First-principles data

GeSe₂ in non-crystalline form, reaction Se-Se + CH3OH → Se-OCH3 + H-Se of one molecule with one Se-Se bond, at one 2.31 Å bond picked for a low product, with the attacked Se bonded to 1 Se and 1 Ge, and the leaving Se to 1 Se and 1 Ge at an angle of 108° to the bond, with the molecule beside it, before it reacts
functional: r2SCAN+rVV10
remark: a learned potential made the glass
Bader charge of the attacked Se: -0.14 e
Bader charge of the leaving Se: -0.18 e
Bader charge of the molecule's O: -1.17 e
Bader charge of the transferred H: 0.59 e

amorphous Ga-Zn-O with Ga:Zn = 2:1, O atom (bonded to 3 Ga at 1.85 to 1.89 Å), quenched, defect-free, sample ID 5
functional: r2SCAN with semicore states
remark: such values missed their lab check; a learned potential made the glass
quadrupole coupling C_Q of ¹⁷O: 6.29 MHz

Ta(NtBu)(NEt2)3 adsorbed on a free monolayer of WS2, coverage 0.72 per nm², intact
functional: rev-vdW-DF2//r2SCAN+rVV10
remark: not checked against measurements
adsorption energy (negative if bound): -0.98 eV

gaseous AlH(NEtMe2), name: (ethyldimethylamine)hydridoaluminium
functional: binary-encounter-Bethe (BEB) theory on G0W0 levels//ωB97X-D3(BJ)
remark: not checked against measurements
total electron-impact ionization cross section at 8 eV: 0.936 Å²
total electron-impact ionization cross section at 10 eV: 2.12 Å²
total electron-impact ionization cross section at 12 eV: 3.29 Å²
total electron-impact ionization cross section at 15 eV: 5.29 Å²
total electron-impact ionization cross section at 20 eV: 9.27 Å²
total electron-impact ionization cross section at 30 eV: 14.7 Å²

Ni(tmeda)Cl₂* + Al(CH₃)₂* -> Ni(tmeda)Cl* + Al(CH₃)₂Cl* on the Al-terminated (100) surface of NiAl, tmeda: tetramethylethylenediamine
functional: rev-vdW-DF2
remark: this method missed its lab check; the barrier may be far too high, as the path may not begin at the reactant's lowest pose; only an estimate, as no saddle converged
activation barrier from the separately adsorbed reactants: 0.92 eV

2H-tungsten(IV) selenide, phosphorus replacing selenium (P_Se), M_tot = 1 μ_B at q = 0, M_tot = 0 μ_B at q = -1
functional: DFT-r2SCAN
remark: depends on the cell's size; such energies were too low in their lab check
vertical emission energy if radiative (electron capture at charge 0): 0.99 eV
vertical photoionization energy (electron release from charge -1): 1.02 eV
vertical emission energy if radiative (hole capture at charge -1): 0.06 eV
vertical photoionization energy (hole release from charge 0): 0.09 eV

TiSi₂(001) (Strukturbericht C54, clean surface), C atom (bonded to 2 H, O and C; one of 4 alike) of intact adsorbed Si(OEt)4, at a coverage of 0.64/nm²
functional: r2SCAN+rVV10
remark: the thin slab distorts; the surface is metastable, as it has a lower form
bond length C-H: 1.10 Å
bond length C-O: 1.42 Å
bond length C-C: 1.51 Å
height above the adsorbate-free surface's top heavy atom: 3.4 Å

Cu substituting for Co at the coincidence interface of Si-terminated CoSi2(111) with bcc Ta(110), one solute atom per 1.22 nm², matched at 5:8 surface cells, rotated by 24.7°, Ta strained by 0.5% and -1.5%
functional: DFT-PBEsol
remark: not checked against measurements; an idealized interface, with no sites tried inside the Ta
segregation energy from a substitutional site in bulk CoSi2 (negative if bound) (most stable site): -0.03 eV

reaction Ir(Me-amd)(CO)2* → Ir(CO)2* + Me-amd* on Ir(111) precovered with 1.9 Me-amd per nm², 1.61 nm² cell, Me-amd: N,N'-dimethylacetamidinate
functional: harmonic transition-state theory on RPBE//rev-vdW-DF2
remark: DFT didn't follow the whole path; may be too fast, as any rise to the separated fragments isn't counted; the reactant is unbound in this method, so this means little
log10 of the forward rate constant in s⁻¹ (200 °C): 13.0
log10 of the forward rate constant in s⁻¹ (300 °C): 13.1
log10 of the forward rate constant in s⁻¹ (400 °C): 13.1

aqueous reaction in which F⁻ breaks the Ge-Ge bond of the Ge model cluster Ge(GeH₃)(OH)₂-GeH₃, +1 explicit H2O, [etchant] = 1 M, associative route
functional: ωB97M-V/SMD//B3LYP-D4
remark: this method missed its lab check; with so few waters the barrier may be far off; ωB97M-V's barriers for Ge and SiGe are far above those from measured etch rates
Gibbs energy barrier at 25 °C (largest rise from the reactants or any minimum reached first): 81.2 kJ/mol
log10 of the Eyring rate per bond in s⁻¹ (25 °C, 1 mol/L of etchant): -1.4
log10 of the second-order Eyring rate constant per bond in L mol⁻¹ s⁻¹ (25 °C, dilute limit): -1.2

dicobalt hexacarbonyl tert-butylacetylene adsorbed on α-cristobalite SiO2(101) with 4.9 F per nm², molecularly adsorbed at 0.61 per nm²
functional: rev-vdW-DF2//r2SCAN+rVV10
remark: not checked against measurements
adsorption energy (negative if bound): -0.58 eV

Pt(MeCp)Me3 adsorbed on bare wurtzite ZnO(10-10), molecularly adsorbed at 0.75 per nm²
functional: RPBE-D3//r2SCAN+rVV10
remark: not checked against measurements; partly dissociated, with a bond stretched by over 18%
adsorption energy (negative if bound): -1.80 eV